Relaxed structures from a DFT study of Hf on Al's site next to Si on Al's site in Al2O3 (R-3c)

They can include metastable forms and reference structures, such as a clean host or a free molecule. Learned potentials proposed many of the starting structures, and made any amorphous part.

A periodic cell (Al74HfO114Si), relaxed in DD-r2SCAN (32.2% exact exchange):
190
Lattice="4.7188 10.8976 -4.2966 7.0782 -9.5354 -4.2966 -11.797 -1.3622 -4.2966" pbc="T T T"
O -0.723 -1.472 -11.82
O 1.638 0.11 -11.802
O -0.912 1.359 -11.807
Al -0.002 -0.007 -10.968
Al -0.004 -2.727 -10.502
Al -2.356 1.363 -10.496
Al 2.359 1.362 -10.475
O -1.631 -5.335 -9.659
O -3.79 -4.104 -9.674
O 0.904 -4.091 -9.668
O -1.64 -2.836 -9.665
O 3.068 -2.846 -9.682
O -4 -1.261 -9.672
O 0.715 -1.263 -9.678
O 5.454 -1.252 -9.677
O -1.452 -0.012 -9.677
O 3.278 0.002 -9.657
O 0.722 1.246 -9.657
O -3.992 1.251 -9.66
O 5.454 1.251 -9.678
O 3.077 2.837 -9.657
O -1.64 2.852 -9.682
O -3.795 4.096 -9.664
O 0.908 4.098 -9.678
O -1.636 5.349 -9.668
Al -4.713 -5.456 -8.828
Al -0.001 -5.444 -8.819
Al -2.366 -1.362 -8.836
Al 2.354 -1.371 -8.844
Al 7.08 -1.368 -8.836
Al -4.701 2.737 -8.826
Al -0.005 2.733 -8.844
Al 4.728 2.724 -8.844
Al -2.356 6.809 -8.819
Al -2.363 -4.088 -8.354
Al 2.356 -4.107 -8.362
Al -4.734 0.01 -8.361
Al 9.439 -0.003 -8.354
Al -2.375 4.099 -8.362
Al -4.719 -8.176 -8.333
Al -0.01 0.004 -8.344
Al 4.719 -0.01 -8.344
Al 2.367 4.092 -8.344
Al -4.717 8.175 -8.333
O 3.828 -1.452 -7.602
O -0.813 1.497 -7.602
O 4.062 4.042 -7.602
O -0.915 -9.534 -7.505
O -3.084 -8.285 -7.505
O -5.438 -6.701 -7.518
O -0.727 -6.701 -7.51
O 1.441 -5.457 -7.518
O -3.273 -5.45 -7.524
O -5.439 -4.205 -7.516
O -0.731 -4.199 -7.516
O 4.001 -4.219 -7.525
O 1.619 -2.676 -7.516
O -3.098 -2.62 -7.523
O 6.378 -2.634 -7.526
O -5.655 -1.356 -7.517
O -0.935 -1.361 -7.515
O 8.536 -1.373 -7.523
O 1.607 -0.224 -7.526
O -3.111 -0.121 -7.526
O 6.364 -0.13 -7.515
O -5.461 1.479 -7.52
O 4.108 1.504 -7.526
O 8.72 1.466 -7.516
O -3.295 2.731 -7.525
O 6.226 2.74 -7.516
O 1.362 2.806 -7.526
O -5.44 3.987 -7.511
O -0.768 4.022 -7.516
O 8.724 3.976 -7.518
O -7.796 5.565 -7.516
O -3.088 5.567 -7.518
O 1.648 5.576 -7.515
O -5.635 6.814 -7.518
O -0.912 6.819 -7.516
O -3.081 8.066 -7.51
Al -7.069 -6.813 -6.68
Al -2.365 -6.806 -6.671
Al 2.353 -6.819 -6.68
Al 4.747 -2.751 -6.696
Al -4.728 -2.732 -6.681
Al -0.025 -2.728 -6.683
Al 9.448 -2.729 -6.681
Al 7.093 1.343 -6.683
Al -2.397 1.351 -6.696
Al -4.722 5.458 -6.68
Al 0.009 5.471 -6.683
Al 4.727 5.487 -6.696
Al -2.353 9.537 -6.671
Al -7.066 1.398 -6.647
Al 2.369 -1.508 -6.257
Hf 2.359 1.362 -6.273
Al -0.132 2.788 -6.257
Al 4.84 2.806 -6.257
Al 2.363 -9.537 -6.206
Al -0.001 -5.453 -6.199
Al 4.711 -5.46 -6.205
Al -4.72 -5.445 -6.206
Al -7.071 -1.378 -6.174
Al -2.391 -1.372 -6.216
Al 7.102 -1.384 -6.216
Al -9.429 2.738 -6.174
Al -4.725 2.736 -6.205
Al -2.363 6.813 -6.199
Al 2.366 6.843 -6.216
Al 7.091 6.81 -6.205
O 3.309 -0.234 -5.499
O 0.501 1.337 -5.499
O 3.266 2.983 -5.499
O 3.091 -8.069 -5.371
O 0.93 -6.817 -5.386
O 5.63 -6.816 -5.36
O 3.085 -5.573 -5.367
O 7.803 -5.567 -5.365
O -1.644 -5.548 -5.381
O -8.71 -3.976 -5.36
O -3.996 -3.973 -5.369
O 0.719 -3.98 -5.363
O 5.459 -4.009 -5.375
O 3.297 -2.81 -5.385
O -6.164 -2.731 -5.362
O -1.452 -2.717 -5.375
O -4.019 -1.478 -5.377
O 0.727 -1.475 -5.354
O 5.503 -1.54 -5.362
O -6.364 0.112 -5.366
O -1.726 0.09 -5.362
O -3.842 1.363 -5.375
O 5.632 1.368 -5.354
O -6.359 2.618 -5.36
O -1.723 2.635 -5.385
O -4.01 4.201 -5.367
O 0.717 4.194 -5.354
O 5.503 4.261 -5.385
O -1.447 5.453 -5.363
O 3.3 5.536 -5.362
O 0.732 6.702 -5.375
O 5.46 6.732 -5.375
O 3.089 8.305 -5.377
O 0.916 9.533 -5.369
O -8.709 -1.473 -5.348
O -8.527 1.368 -5.348
Al 4.776 -0.077 -4.555
Al -0.095 -0.011 -4.555
Al 2.397 4.174 -4.555
Al 4.715 -8.176 -4.522
Al -2.356 -4.082 -4.539
Al 2.361 -4.108 -4.529
Al -9.438 0 -4.496
Al -4.729 -0.002 -4.532
Al -2.379 4.096 -4.529
Al 4.722 8.182 -4.532
Al 2.378 -6.804 -4.066
Al 4.724 -2.754 -4.064
Al -4.718 -2.721 -4.058
Al 0.016 -2.717 -4.064
Al -2.388 1.372 -4.064
Al -0.002 5.431 -4.064
Al 4.741 5.468 -4.064
Al -7.081 1.363 -4.037
Si 2.359 1.362 -3.765
O 1.653 -5.323 -3.229
O -0.909 -4.057 -3.23
O 3.813 -4.094 -3.214
O -3.079 -2.819 -3.226
O 1.651 -2.822 -3.223
O -5.443 -1.252 -3.227
O 4.013 -1.267 -3.198
O -0.706 -1.237 -3.22
O -3.282 0.001 -3.219
O -5.444 1.248 -3.221
O -0.745 1.244 -3.198
O -3.093 2.83 -3.214
O -0.91 4.067 -3.223
O 3.808 4.109 -3.198
O 1.641 5.316 -3.22
O 1.482 0.043 -3.146
O 3.939 1.262 -3.146
O 1.656 2.781 -3.146
Al -2.362 -1.351 -2.385
Al 2.384 -1.392 -2.35
Al -0.038 2.717 -2.35
Al -0.017 0.001 -1.877
O 0.919 -1.356 -1.069
O -1.643 -0.108 -1.066
O 0.719 1.467 -1.051

A periodic cell (Al74HfO114Si, charge -2), relaxed in DD-r2SCAN (32.2% exact exchange):
190
Lattice="4.7188 10.8976 -4.2966 7.0782 -9.5354 -4.2966 -11.797 -1.3622 -4.2966" pbc="T T T"
O -0.732 -1.474 -11.809
O 1.604 0.061 -11.764
O -0.927 1.362 -11.802
Al 0.008 -0.003 -10.961
Al 2.359 1.362 -10.657
Al 0.01 -2.72 -10.497
Al -2.345 1.362 -10.5
O -1.629 -5.31 -9.661
O -3.793 -4.087 -9.659
O 0.908 -4.095 -9.668
O -1.631 -2.826 -9.665
O 3.065 -2.838 -9.681
O -3.975 -1.259 -9.675
O 5.45 -1.25 -9.674
O -1.449 -0.009 -9.674
O 3.28 0.01 -9.661
O 0.728 1.241 -9.661
O -3.972 1.254 -9.66
O 3.07 2.835 -9.661
O -1.632 2.851 -9.681
O -3.791 4.083 -9.666
O -1.641 5.348 -9.668
O 0.708 -1.274 -9.644
O 5.467 1.251 -9.644
O 0.901 4.11 -9.644
Al -4.715 -5.456 -8.816
Al 0.007 -5.461 -8.824
Al -2.347 -1.356 -8.828
Al 7.066 -1.355 -8.828
Al 2.36 -1.342 -8.845
Al -4.693 2.729 -8.824
Al 0.016 2.713 -8.845
Al 4.701 2.715 -8.845
Al -2.374 6.811 -8.824
Al -2.354 -4.093 -8.353
Al 2.351 -4.095 -8.366
Al -4.714 -0.003 -8.363
Al 9.44 0.008 -8.353
Al -2.363 4.098 -8.366
Al -4.675 -8.189 -8.309
Al 0.019 0.012 -8.337
Al 4.698 0.011 -8.337
Al 2.36 4.064 -8.337
Al -4.728 8.22 -8.309
O 3.827 -1.445 -7.597
O -0.806 1.494 -7.597
O 4.056 4.037 -7.597
O -0.856 -9.539 -7.468
O -3.109 -8.231 -7.468
O -5.441 -6.703 -7.512
O -0.716 -6.69 -7.506
O 1.446 -5.454 -7.52
O -3.271 -5.441 -7.512
O -5.437 -4.217 -7.512
O -0.724 -4.199 -7.521
O 3.985 -4.204 -7.52
O 1.62 -2.675 -7.516
O -3.069 -2.627 -7.515
O 6.37 -2.62 -7.521
O -5.557 -1.419 -7.528
O -0.929 -1.358 -7.512
O 8.527 -1.344 -7.515
O 1.619 -0.211 -7.494
O -3.095 -0.121 -7.521
O 6.358 -0.125 -7.512
O -5.406 1.492 -7.523
O 4.091 1.507 -7.494
O 8.716 1.473 -7.52
O -3.274 2.737 -7.52
O 6.225 2.741 -7.516
O 1.367 2.789 -7.494
O -5.431 3.991 -7.519
O -0.768 4.02 -7.516
O 8.718 3.98 -7.52
O -7.786 5.573 -7.512
O -3.088 5.56 -7.52
O 1.647 5.569 -7.512
O -5.632 6.813 -7.512
O -0.916 6.812 -7.52
O -3.076 8.051 -7.506
Al -7.067 -6.817 -6.685
Al -2.367 -6.817 -6.665
Al 2.348 -6.818 -6.685
Al -4.689 -2.763 -6.678
Al -0.022 -2.733 -6.685
Al 4.741 -2.737 -6.691
Al 9.455 -2.679 -6.678
Al -2.382 1.348 -6.691
Al 7.096 1.348 -6.685
Al -7.016 1.41 -6.669
Al -4.719 5.461 -6.685
Al 0.003 5.471 -6.685
Al 4.718 5.475 -6.691
Al -2.362 9.544 -6.665
Al 2.361 -1.499 -6.261
Al -0.12 2.791 -6.261
Al 4.835 2.794 -6.261
Al 2.35 -9.528 -6.2
Al -4.721 -5.46 -6.2
Al -0.007 -5.462 -6.203
Al 4.692 -5.442 -6.204
Al -6.998 -1.388 -6.218
Al -2.378 -1.373 -6.207
Al 7.096 -1.372 -6.207
Al -4.7 2.743 -6.204
Al -9.456 2.807 -6.218
Al -2.368 6.823 -6.203
Al 2.358 6.832 -6.207
Al 7.084 6.785 -6.204
Hf 2.359 1.362 -6.108
O 3.307 -0.242 -5.474
O 0.495 1.343 -5.474
O 3.274 2.986 -5.474
O 3.092 -8.064 -5.371
O 0.925 -6.824 -5.385
O 5.601 -6.786 -5.368
O -1.644 -5.552 -5.377
O 3.071 -5.57 -5.37
O -8.722 -4.016 -5.368
O -3.992 -3.986 -5.368
O 0.712 -3.999 -5.363
O 5.454 -3.995 -5.372
O 3.287 -2.808 -5.384
O -6.144 -2.746 -5.364
O -1.463 -2.739 -5.378
O -4.003 -1.483 -5.362
O 0.701 -1.514 -5.383
O 5.498 -1.527 -5.36
O -1.712 0.088 -5.36
O -3.828 1.36 -5.372
O 5.678 1.364 -5.383
O -6.318 2.628 -5.368
O -1.717 2.644 -5.384
O -4 4.211 -5.37
O 0.697 4.236 -5.383
O 5.507 4.251 -5.384
O -1.46 5.469 -5.363
O 3.291 5.525 -5.36
O 0.718 6.723 -5.378
O 5.451 6.721 -5.372
O 3.076 8.294 -5.362
O 0.903 9.536 -5.368
O 7.798 -5.552 -5.35
O -8.634 -1.585 -5.346
Al -9.438 0 -5.348
O -6.348 0.109 -5.35
O -8.468 1.489 -5.346
Al 4.725 -8.161 -4.528
Al -2.361 -4.1 -4.532
Al 2.349 -4.112 -4.527
Al -4.727 -0.001 -4.519
Al -0.066 -0.034 -4.534
Al 4.781 -0.04 -4.534
Al -2.377 4.107 -4.527
Al 2.362 4.16 -4.534
Al 4.722 8.18 -4.519
Al 2.37 -6.814 -4.069
Al -4.727 -2.726 -4.057
Al -0.006 -2.728 -4.066
Al 4.723 -2.748 -4.067
Al -2.383 1.369 -4.067
Al -0.001 5.455 -4.066
Al 4.736 5.465 -4.067
Al -7.115 1.332 -4.013
Si 2.359 1.362 -3.415
O 1.647 -5.345 -3.224
O -0.917 -4.07 -3.225
O 3.812 -4.104 -3.222
O 1.635 -2.876 -3.226
O -3.1 -2.841 -3.219
O -5.436 -1.259 -3.215
O -0.811 -1.29 -3.232
O 4.023 -1.284 -3.202
O 1.303 -0.223 -3.239
O -3.293 0.006 -3.216
O -0.764 1.244 -3.202
O 4.259 1.24 -3.239
O -5.444 1.252 -3.215
O -3.101 2.836 -3.222
O 1.514 3.069 -3.239
O -0.949 4.108 -3.226
O 3.818 4.126 -3.202
O 1.647 5.433 -3.232
Al -2.408 -1.369 -2.382
Al 2.369 -1.44 -2.372
Al -0.073 2.755 -2.372
Al -0.063 -0.057 -1.922
O 0.908 -1.368 -1.053
O -1.666 -0.118 -1.067
O 0.584 1.458 -1.049

A periodic cell (Al74HfO114Si, charge +2), relaxed in r2SCAN:
190
Lattice="4.7594 10.9914 -4.332 7.1392 -9.6175 -4.332 -11.8986 -1.3739 -4.332" pbc="T T T"
O -0.724 -1.485 -11.919
O 1.658 0.102 -11.907
O -0.926 1.37 -11.905
Al 0.003 -0.008 -11.066
Al 0.001 -2.747 -10.583
Al -2.383 1.372 -10.575
Al 2.382 1.371 -10.577
O -3.83 -4.128 -9.755
O 5.488 -1.259 -9.75
O 5.488 1.263 -9.755
O -1.62 -5.35 -9.73
O 0.925 -4.117 -9.743
O -1.651 -2.853 -9.748
O 3.11 -2.855 -9.747
O -4.032 -1.266 -9.749
O 0.729 -1.261 -9.745
O -1.456 0.002 -9.742
O 3.303 0.001 -9.744
O -4.034 1.259 -9.745
O 0.73 1.263 -9.74
O -1.65 2.855 -9.742
O 3.107 2.857 -9.741
O -3.837 4.119 -9.743
O 0.923 4.12 -9.744
O -1.648 5.378 -9.745
Al -4.752 -5.473 -8.882
Al 0.023 -5.487 -8.886
Al -2.381 -1.373 -8.911
Al 2.38 -1.373 -8.916
Al 7.137 -1.35 -8.913
Al -4.759 2.746 -8.909
Al -0.001 2.749 -8.913
Al 4.761 2.745 -8.916
Al -2.377 6.861 -8.907
Al -2.37 -4.111 -8.409
Al 2.362 -4.107 -8.421
Al -4.753 0.004 -8.428
Al -0.006 -0.006 -8.424
Al 4.767 -0.003 -8.433
Al 9.521 -0.006 -8.421
Al -2.383 4.121 -8.42
Al 2.384 4.128 -8.424
Al -4.753 8.232 -8.412
Al -4.76 -8.25 -8.346
O -0.92 -9.616 -7.586
O -3.104 -8.361 -7.574
O -5.484 -6.755 -7.577
O -0.732 -6.757 -7.582
O -3.297 -5.488 -7.573
O 1.459 -5.496 -7.578
O -5.488 -4.231 -7.583
O -0.725 -4.231 -7.57
O 3.993 -4.211 -7.572
O -3.114 -2.635 -7.583
O 1.643 -2.626 -7.58
O 6.41 -2.616 -7.59
O -5.698 -1.363 -7.58
O -0.924 -1.376 -7.58
O 3.831 -1.355 -7.565
O 8.599 -1.382 -7.588
O -3.111 -0.113 -7.588
O 1.647 -0.107 -7.572
O 6.414 -0.106 -7.588
O -5.496 1.479 -7.585
O -0.713 1.484 -7.558
O 4.037 1.477 -7.586
O 8.792 1.481 -7.58
O -3.298 2.743 -7.574
O 6.217 2.744 -7.581
O 1.458 2.753 -7.571
O -5.483 4.008 -7.579
O -0.727 4.006 -7.575
O 4.024 3.996 -7.563
O 8.782 4.007 -7.572
O -7.874 5.602 -7.58
O -3.109 5.608 -7.582
O 1.647 5.602 -7.573
O -5.684 6.866 -7.582
O -0.921 6.874 -7.588
O -3.107 8.133 -7.583
Al -2.38 1.364 -6.758
Al 2.388 1.379 -6.816
Al -0.009 5.504 -6.764
Al -7.144 -6.87 -6.733
Al -2.375 -6.865 -6.733
Al 2.367 -6.878 -6.738
Al -4.759 -2.75 -6.74
Al -0.008 -2.748 -6.739
Al 4.76 -2.732 -6.745
Al 9.52 -2.735 -6.734
Al -7.133 1.367 -6.744
Al 7.145 1.369 -6.744
Al -4.758 5.498 -6.741
Al 4.761 5.488 -6.737
Al -2.379 9.619 -6.744
Al 2.376 -9.619 -6.263
Al -2.389 -1.384 -6.267
Al 2.37 -1.393 -6.269
Al 7.147 -1.373 -6.264
Al -4.767 2.75 -6.263
Al 4.786 2.738 -6.271
Al -0.001 2.758 -6.271
Al -2.384 6.881 -6.266
Al 2.387 6.871 -6.264
Al -4.756 -5.494 -6.243
Al -0.001 -5.493 -6.246
Al 4.674 -5.442 -6.232
Al -7.135 -1.407 -6.242
Al -9.409 2.81 -6.199
Al 7.14 6.865 -6.248
O 3.104 -8.129 -5.42
O 0.916 -6.872 -5.413
O 5.641 -6.834 -5.377
O -1.65 -5.609 -5.407
O 3.077 -5.6 -5.403
O 7.945 -5.594 -5.375
O -8.785 -4.011 -5.416
O -4.029 -4.01 -5.414
O 0.728 -4.008 -5.408
O 5.492 -4.009 -5.413
O -6.215 -2.759 -5.419
O -1.457 -2.744 -5.409
O 3.302 -2.739 -5.408
O -8.787 -1.487 -5.426
O -4.039 -1.487 -5.425
O 0.735 -1.489 -5.416
O 5.495 -1.49 -5.422
O -6.432 0.104 -5.445
O -1.659 0.104 -5.435
O 3.098 0.134 -5.378
O -8.601 1.367 -5.424
O -3.849 1.37 -5.421
O 0.967 1.367 -5.362
O 5.681 1.365 -5.418
O -6.416 2.633 -5.414
O -1.632 2.639 -5.38
O 3.11 2.577 -5.404
O -4.04 4.234 -5.418
O 0.735 4.21 -5.379
O 5.482 4.224 -5.41
O -1.455 5.508 -5.439
O 3.304 5.494 -5.414
O 0.737 6.763 -5.415
O 5.489 6.754 -5.41
O 3.113 8.357 -5.419
O 0.923 9.62 -5.423
Al -2.381 -4.121 -4.577
Al 2.371 -4.112 -4.56
Al -0.026 -0.053 -4.598
Al -9.501 -0.019 -4.55
Al -4.783 -0.016 -4.585
Al 4.807 -0.024 -4.576
Al 2.419 4.134 -4.591
Al -2.412 4.156 -4.599
Al 4.759 8.232 -4.567
Al 4.732 -8.249 -4.549
Si 2.439 1.314 -4.188
Al 2.369 -6.866 -4.082
Al -4.758 -2.75 -4.094
Al 0.002 -2.777 -4.087
Al 4.758 -2.758 -4.088
Al -7.14 1.381 -4.086
Al -2.45 1.354 -4.13
Al 4.778 5.505 -4.088
Al 0.009 5.569 -4.137
O 1.826 2.724 -3.354
O -3.107 -2.862 -3.252
O -5.496 -1.264 -3.262
O 4.041 -1.26 -3.253
O -3.314 -0.013 -3.259
O 1.535 0.068 -3.306
O -0.798 1.128 -3.282
O -5.49 1.259 -3.261
O 3.96 1.267 -3.319
O -0.999 4.273 -3.285
O 1.646 -5.381 -3.241
O -0.924 -4.134 -3.245
O 3.837 -4.124 -3.248
O 1.655 -2.85 -3.248
O -0.695 -1.286 -3.236
O -3.094 2.867 -3.24
O 3.852 4.131 -3.241
O 1.644 5.321 -3.228
Hf 0.007 2.767 -2.524
Al -2.392 -1.383 -2.413
Al 2.404 -1.383 -2.405
Al -0.026 -0.078 -1.878
O 0.939 -1.387 -1.095
O -1.662 -0.109 -1.08
O 0.723 1.42 -1.045

A periodic cell (Al74HfO114Si), relaxed in r2SCAN:
190
Lattice="4.7594 10.9914 -4.332 7.1392 -9.6175 -4.332 -11.8986 -1.3739 -4.332" pbc="T T T"
O -0.729 -1.485 -11.917
O 1.652 0.111 -11.899
O -0.92 1.37 -11.904
Al -0.002 -0.008 -11.059
Al -0.004 -2.751 -10.586
Al -2.376 1.375 -10.58
Al 2.379 1.374 -10.559
O -3.823 -4.139 -9.753
O 3.095 -2.871 -9.762
O -4.035 -1.272 -9.751
O 0.721 -1.274 -9.757
O 5.501 -1.262 -9.757
O -1.464 -0.012 -9.757
O 5.501 1.262 -9.757
O -1.654 2.876 -9.762
O 0.916 4.133 -9.757
O -1.646 -5.381 -9.738
O 0.912 -4.127 -9.747
O -1.654 -2.86 -9.745
O 3.306 0.003 -9.737
O -4.026 1.261 -9.739
O 0.729 1.257 -9.737
O 3.103 2.862 -9.737
O -3.828 4.131 -9.744
O -1.65 5.395 -9.747
Al -4.754 -5.503 -8.903
Al -0.001 -5.491 -8.893
Al -2.386 -1.373 -8.91
Al 2.375 -1.381 -8.918
Al 7.141 -1.38 -8.91
Al 4.768 2.747 -8.918
Al -4.743 2.76 -8.901
Al -0.004 2.755 -8.918
Al -2.376 6.867 -8.893
Al -4.759 -8.247 -8.399
Al -2.384 -4.123 -8.421
Al 2.376 -4.142 -8.429
Al -4.774 0.01 -8.427
Al -0.008 0.004 -8.409
Al 4.759 -0.009 -8.409
Al 9.521 -0.003 -8.421
Al -2.395 4.135 -8.429
Al 2.387 4.126 -8.409
Al -4.758 8.245 -8.399
O 3.861 -1.464 -7.665
O -0.819 1.509 -7.665
O 4.096 4.076 -7.665
O -0.923 -9.616 -7.567
O -3.11 -8.356 -7.567
O -5.485 -6.759 -7.58
O -0.733 -6.759 -7.572
O -3.302 -5.497 -7.585
O 1.453 -5.504 -7.58
O 4.035 -4.255 -7.587
O -5.486 -4.241 -7.577
O -0.737 -4.235 -7.578
O 1.633 -2.698 -7.577
O 6.433 -2.656 -7.588
O -3.124 -2.642 -7.584
O -5.704 -1.368 -7.579
O -0.943 -1.372 -7.576
O 8.609 -1.385 -7.584
O 1.623 -0.223 -7.587
O -3.137 -0.121 -7.588
O 6.419 -0.13 -7.576
O -5.507 1.492 -7.581
O 4.14 1.517 -7.587
O 8.795 1.479 -7.578
O -3.323 2.754 -7.587
O 1.375 2.827 -7.587
O 6.278 2.763 -7.577
O -5.487 4.021 -7.573
O 8.799 4.011 -7.58
O -0.774 4.055 -7.577
O -7.863 5.613 -7.577
O -3.114 5.615 -7.58
O 1.662 5.624 -7.576
O -5.683 6.873 -7.58
O -0.92 6.877 -7.578
O -3.107 8.136 -7.572
Al 4.787 -2.774 -6.754
Al -2.417 1.363 -6.754
Al 4.768 5.533 -6.754
Al -7.13 -6.872 -6.737
Al -2.386 -6.864 -6.727
Al 2.373 -6.877 -6.737
Al -4.769 -2.756 -6.738
Al -0.025 -2.752 -6.74
Al 9.53 -2.752 -6.738
Al -7.127 1.411 -6.703
Al 7.155 1.354 -6.74
Al -4.763 5.504 -6.737
Al 0.008 5.519 -6.74
Al -2.373 9.619 -6.727
Al 2.383 -9.619 -6.254
Al -4.76 -5.492 -6.254
Al 4.751 -5.507 -6.254
Al 2.388 -1.517 -6.308
Al -2.411 -1.384 -6.265
Al 7.162 -1.396 -6.265
Hf 2.379 1.374 -6.323
Al -4.765 2.76 -6.254
Al -0.129 2.812 -6.308
Al 4.879 2.827 -6.308
Al 2.386 6.901 -6.265
Al 7.152 6.868 -6.254
Al -0.001 -5.5 -6.248
Al -7.132 -1.389 -6.222
Al -9.51 2.762 -6.222
Al -2.383 6.872 -6.248
O 3.337 -0.23 -5.549
O 0.512 1.346 -5.549
O 3.289 3.005 -5.549
O 3.117 -8.138 -5.415
O 0.938 -6.876 -5.43
O 5.678 -6.874 -5.404
O -1.658 -5.596 -5.425
O 3.111 -5.621 -5.412
O 7.87 -5.615 -5.409
O -8.785 -4.011 -5.404
O -4.03 -4.008 -5.413
O 0.725 -4.014 -5.407
O 5.505 -4.042 -5.419
O -6.217 -2.755 -5.406
O 3.324 -2.831 -5.429
O -1.464 -2.74 -5.419
O 5.549 -1.551 -5.406
O -8.784 -1.486 -5.391
O -4.053 -1.49 -5.421
O 0.734 -1.488 -5.398
O -6.418 0.113 -5.409
O -1.738 0.091 -5.406
O -8.6 1.38 -5.391
O -3.874 1.375 -5.419
O 5.68 1.38 -5.398
O -6.413 2.641 -5.404
O -1.734 2.658 -5.429
O -4.044 4.237 -5.412
O 0.724 4.23 -5.398
O 5.548 4.294 -5.429
O -1.46 5.5 -5.407
O 3.328 5.581 -5.406
O 0.738 6.759 -5.419
O 5.507 6.788 -5.419
O 3.115 8.377 -5.421
O 0.924 9.615 -5.413
Al 4.755 -8.246 -4.561
Al -2.376 -4.117 -4.578
Al 2.381 -4.143 -4.569
Al 4.815 -0.076 -4.594
Al -4.769 -0.002 -4.571
Al -0.094 -0.011 -4.594
Al -2.399 4.13 -4.569
Al 2.416 4.208 -4.593
Al 4.762 8.252 -4.571
Al -9.519 0 -4.535
Al 2.398 -6.863 -4.097
Al 4.764 -2.777 -4.096
Al -4.759 -2.745 -4.089
Al 0.016 -2.741 -4.095
Al -7.142 1.374 -4.067
Al -2.408 1.384 -4.096
Al -0.002 5.478 -4.095
Al 4.781 5.514 -4.096
Si 2.379 1.374 -3.8
O 1.667 -5.369 -3.255
O -0.917 -4.093 -3.256
O -3.106 -2.844 -3.252
O -5.49 -1.263 -3.254
O 3.846 -4.129 -3.241
O 1.665 -2.847 -3.249
O 4.047 -1.276 -3.226
O -0.713 -1.247 -3.247
O -3.31 0.001 -3.245
O 1.494 0.041 -3.171
O -5.491 1.259 -3.248
O -0.749 1.254 -3.226
O 3.976 1.273 -3.172
O 1.668 2.807 -3.171
O -3.119 2.855 -3.241
O -0.919 4.102 -3.249
O 3.84 4.143 -3.226
O 1.656 5.362 -3.247
Al -2.382 -1.363 -2.406
Al 2.405 -1.404 -2.371
Al -0.039 2.74 -2.371
Al -0.017 0 -1.89
O 0.927 -1.368 -1.077
O -1.657 -0.109 -1.074
O 0.724 1.48 -1.059
